Crystal, System, Functional, Remark, ΔE of the deepest bound state found vs. the separated reactants [eV], ΔE (most strongly bound state found → separated products) [eV]
non-crystalline HfO₂ with 6.7 F atoms per square nanometre, "ligand transfer F* + Al(C2H5)3 → C2H5* + AlF(C2H5)2, which hands C2H5 to a top Hf atom (originally bonded to 5 F and 1 O), 1.19 nm² cell", rev-vdW-DF2//r2SCAN+rVV10, "not checked against measurements; one patch of a glass that a learned potential made; the surface is metastable, as it has a lower form", -1.64, 1.78